According to HSE06 on r²SCAN+rVV10 geometries, layered hexagonal (held flat) GaN with Ca on 8.33% of the cation sites and Zr on 8.33% of the cation sites (clamped to the wurtzite phase's (0001) plane at +2% biaxial strain, one quasi-random Ga40Ca4Zr4N48 cell) (remark: not checked against measurements) has a total energy relative to the wurtzite-structure film of 352.6 meV per formula unit.
At the HSE06 on r²SCAN+rVV10 geometries level, planar-constrained hexagonal h-AlN with 8.33% of the cations replaced by Mg and 8.33% by Hf (Al40Mg4Hf4N48 SQS supercell, one configuration, coherent with wurtzite (0001) at -1% biaxial strain) (remark: not checked against measurements) shows a total energy relative to the wurtzite-structure film of 394.4 meV per formula unit.
According to PBEsol, Al0.75Sc0.25N in the flat-layer P6_3/mmc-type hexagonal structure (planarity imposed), cation sites 6.25% occupied by Si and 2.08% vacant for charge neutrality (Al32Sc12Si3N48 SQS supercell, one configuration, coherent with wurtzite (0001) at +3% biaxial strain) (remark: not checked against measurements) has a total energy relative to the wurtzite-structure film of 86.3 meV per formula unit.
At the r²SCAN level, planar-constrained hexagonal h-GaN with 8.33% of the cations replaced by Ca and 8.33% by Hf (Ga40Ca4Hf4N48 SQS supercell, one configuration, coherent with wurtzite (0001) at 0% biaxial strain) (remark: not checked against measurements) shows a total energy relative to the wurtzite-structure film of 437.2 meV per formula unit.
According to r²SCAN+rVV10, layered hexagonal (held flat) GaN with Ca on 16.7% of the cation sites and Si on 16.7% of the cation sites (clamped to the wurtzite phase's (0001) plane at +2% biaxial strain, one quasi-random Ga32Ca8Si8N48 cell) (remark: not checked against measurements) has a total energy relative to the wurtzite-structure film of 428.4 meV per formula unit.
According to r²SCAN+rVV10, layered hexagonal (held flat) AlN with Zn on 16.7% of the cation sites and Hf on 16.7% of the cation sites (clamped to the wurtzite phase's (0001) plane at +3% biaxial strain, one quasi-random Al32Zn8Hf8N48 cell) (remark: not checked against measurements) has a total energy relative to the wurtzite-structure film of 146.7 meV per formula unit.
According to PBEsol, planar-constrained hexagonal h-AlN with 8.33% of the cations replaced by Zn and 8.33% by Ti (Al40Zn4Ti4N48 SQS supercell, one configuration, coherent with wurtzite (0001) at -1% biaxial strain) (remark: not checked against measurements) has a total energy relative to the wurtzite-structure film of 391.2 meV per formula unit.
At the HSE06 on r²SCAN+rVV10 geometries level, layered hexagonal (held flat) ZnO with Cd on 25% of the cation sites (clamped to the wurtzite phase's (0001) plane at 0% biaxial strain, one quasi-random Zn36Cd12O48 cell) (remark: not checked against measurements) shows a total energy relative to the wurtzite-structure film of 287.2 meV per formula unit.